Crystal & Symmetry & System & Functional & Remark & Result \\
\hline
SnSi7 & #35 & - & LDA & doubtful: it includes the strain energy of another functional's geometry & formation energy 0.16 eV/atom \\
Hf4IrAu & #123 & +3% uniaxial deformation along [001] & GGA-PBEsol & - & volume 19.2 Å³/atom \\
BaEu4Ca & #123 & - & GGA-PBEsol & - & density 5.245 g/cm³; mean distance to the nearest neighbour 3.764 Å; lattice constant a 3.906 Å; lattice constant c 16.29 Å; mean distance from the Eu site to its 14 nearest neighbours 4.073 Å \\
CsNaNb2O6 & #6 & - & MACE-MPA-0 (machine-learned potential) & - & formation energy -2.52 eV/atom \\
LuAg2GaS4 & #82 & - & MVS & - & calculated band gap 2.49 eV \\
TiRhNiCu & Pmmm & - & r²SCAN & - & volume 12.6 Å³/atom \\
Ba2AgSi & #160 & - & GGA-PBEsol & - & elastic constant C13 3.35 GPa; elastic constant C33 21.13 GPa; elastic constant C44 1.67 GPa; Drude plasma energy (mean over directions) 1.861 eV; Drude plasma energy (in the basal plane) 2.123 eV; Drude plasma energy (along c) 1.172 eV \\
Cs2SrPbBi2 & #115 & - & r²SCAN & - & formation energy -0.66 eV/atom \\
Sc2GaP & Cmcm & - & r²SCAN & - & lattice constant a 3.857 Å; lattice constant b 21.03 Å; lattice constant c 3.839 Å; density 4.065 g/cm³; mean distance to the nearest neighbour 2.552 Å; shortest distance from Ga to its first shell of neighbours 2.519 Å \\
FeIr2Cd3 & #123 & - & HSE & not the ground state; without LO-TO splitting & highest zone-center phonon frequency 205 cm-1 \\
BeZn4S5 & #160 & - & GGA-PBEsol & - & static dielectric constant 8.8 \\
BaSrAg2SbAs & #12 & - & r²SCAN & - & formation energy -0.91 eV/atom \\